First-principles data

baddeleyite-type HfO2, complex formed by a substitutional scandium impurity at the hafnium site and a substitutional indium impurity at the hafnium site, charge -1, spin 1/2, about C1 symmetry, nucleus: O with 1 Hf at 2.10 Å, 1 Sc at 2.10 Å, 1 In at 2.40 Å and 1 O at 2.40 Å, with the most spin by r2SCAN on HSE06 geometries (remark: a lower, rearranged state exists; in a test radical the isotropic part was over 25% off the all-electron value) => ¹⁷O A_iso -82.1 MHz, anisotropic part b of the ¹⁷O hyperfine interaction (A∥ = a_iso + 2b) -98.8 MHz
alpha-Al2O3 (R-3c), Ge on Al's site next to Ge on Al's site, charge -1, spin 1/2, about C1 symmetry, nucleus: O with 2 Al at 1.80 to 1.92 Å and 2 Ge at 1.90 to 2.15 Å, 1.9 Å from the atom with the most spin by HSE06 (remark: this charge is never the stable one) => ¹⁷O A_iso -31.1 MHz, anisotropic part b of the ¹⁷O hyperfine interaction (A∥ = a_iso + 2b) -10.5 MHz, ¹⁷O NQCC 4.13 MHz, asymmetry parameter η 0.28, Voronoi spin population of the atom 0.059 electrons, s-projected spin magnetization within the atom's PAW sphere 0.004 electrons
monoclinic ZrO2 (P21/c), Ti on Zr's site next to interstitial O, charge -1, spin 1/2, about C1 symmetry, nucleus: O with 3 Zr at 2.05 to 2.18 Å, 2.53 Å from the atom with the most spin by HSE06 (remark: this charge is never the stable one) => ¹⁷O A_iso -7.63 MHz, anisotropic part b of the ¹⁷O hyperfine interaction (A∥ = a_iso + 2b) -5.80 MHz, Voronoi spin population of the atom 0.032 electrons, s-projected spin magnetization within the atom's PAW sphere 0.001 electrons, PAW-sphere p spin population of the atom 0.028 electrons